Computed values

## beta-beryllium oxide, Br substitutional on O (Br_{O}), 1 out of 32
HSE06 results
remark: doubtful: it includes the strain energy of another functional's geometry
substitution energy: 12.3 eV

## FePt₄Pd₄(100) surface in I4/mmm, 8.2 Å thick layer
PBEsol results
surface energy: 2.3 J/m2

## Cu₃ScAl₂SiSe₈ in P4̄
PET-OMat-S (machine-learned potential) results
formation energy: -0.7 eV/atom

## RhNi₄Cu₄ in I4/mmm
PBEsol results
net magnetic moment: 0.1 μB/atom